Computed values

Q: What does HISS give for MnW3B8 (space group Fmmm, no. 69) (remark: not the ground state; doubtful: the cell and its end members may not have kept one structure)?
A: The energy of mixing from MnB2 and WB2 in the P6/mmm structure is -84.18 meV/atom.